Simulation summary

With PBE, we obtain for the β-LiPb(110) surface (12.4 Å film) (remark: doubtful: it includes the strain energy of another functional's geometry) a surface energy of 0.4 J/m2. With PBEsol, we obtain for the ordered Mg0.5Zn0.5O(11-20) surface (P3m1) (8.2 Å film) a surface energy of 1.2 J/m2. Calculations on the HgZnSSe(11-20) surface (P3m1) (6.0 Å film) with PBEsol yield a surface energy of 0.2 J/m2. Calculations on the GeSi2N4(010) surface (P2_1/m) (7.4 Å film) with LDA (remark: doubtful: it includes the strain energy of another functional's geometry) yield a surface energy of 2.8 J/m2. Calculations on the GaAl4As4Sb(11-20) surface (R3m) (4.1 Å film) with PBEsol yield a surface energy of 0.6 J/m2. Calculations on the arsenopyrite-type FeSbS(010) surface (5.8 Å film) with PBE (remark: doubtful: it includes the strain energy of another functional's geometry) yield a surface energy of 0.9 J/m2. Calculations on the Na6ZnSn2(010) surface (C2/m) (10.9 Å film) with PBE (remark: doubtful: it includes the strain energy of another functional's geometry) yield a surface energy of 0.4 J/m2. With SevenNet-l3i5 (machine-learned potential), we obtain for the YScInN3(010) surface (Imm2) (9.4 Å film) a surface energy of 0.8 J/m2. With PBEsol, we obtain for the InBSb2(11-20) surface (P3m1) (6.1 Å film) a surface energy of 0.1 J/m2. With PBEsol, we obtain for the Au4NI(100) surface (I-4m2) (10.8 Å film) a surface energy of 0.6 J/m2. With RPBE, we obtain for the ordered Hf0.5Zr0.5O2(001) surface (P2_1/m) (7.1 Å film) (remark: doubtful: it includes the strain energy of another functional's geometry) a surface energy of 0.7 J/m2. Calculations on the Ge3C(11-20) surface (P3m1) (9.0 Å film) with PBE (remark: doubtful: it includes the strain energy of another functional's geometry) yield a surface energy of 0.3 J/m2.